At the PBEsol on HSE06 geometries level, the Sc_Hf–Al_Hf pair in monoclinic hafnium(IV) oxide in P2₁/c, monoclinic (charge -1, spin 1/2, about C1 symmetry, nucleus: Hf with 7 O at 2.03 to 2.28 Å, 3.68 Å from the atom with the most spin) (remark: this charge is never the stable one; the isotropic part lacks core polarization) shows an isotropic ¹⁷⁷Hf hyperfine coupling a of -4.33 MHz and an axial ¹⁷⁷Hf hyperfine coupling b (A∥ = a + 2b) of 1.03 MHz.